| Formula | Symmetry | Case | Method | Remark | Result |
|---|---|---|---|---|---|
| cubic CaSiO3 perovskite | Pm-3m | Pd substituting for Ca, 12.5% Pd | revTPSS | doubtful: the cells may differ in a second way, such as a distortion that only some of them made, so their differences needn't come from the stated change | calculated widest gap near the Fermi level 3.590 eV; calculated gap between filled and empty levels 0.000 eV |
| Cs3RbBr4F4 | Amm2 | - | DFT (PBEsol) | - | formation energy -1.9 eV/atom |
| WMoS4 | No. 187 | neutral sulfur-on-tungsten antisite, 24-site supercell, all Δμ = 0 relative to the elemental phases | MACE-MPA-0+D3(BJ) (machine-learned potential) | - | formation energy 4.9 eV |
| HfCrP | - | (001) slab, thickness of about 8 Å, with substitution of the outermost Hf by Fe | DFT (r2SCAN) | doubtful | work function 4.4 eV |
| Ta6WCo5 | No. 71 | - | EAM (force field) | not the ground state | highest zone-centre vibration of the computed cell 234.2 cm⁻¹ |
| Cd4Zn2Se5Te | No. 8 | neutral missing zinc atom (next to 3 Se and 1 Te), 36-atom supercell | MS0 | doubtful: the moment doesn't fit the electron count, so bands are partly filled on this k-mesh | net spin moment of the cell 1.066 μB; largest spin moment on one atom 0.285 μB |
| In5As2Sb3 | No. 166 | (11-20) surface plane, 4.1-Å-thick slab | DFT (r2SCAN) | - | density of states within about 0.2 eV of the Fermi level 0.273 states/eV per atom |
| CsTcCl6 | R-3m | - | optPBE-vdW | doubtful: the average over energy may be far from the value at the Fermi level itself, and can even change the other way | density of states within about 0.4 eV of the Fermi level 0.909 states/eV per atom |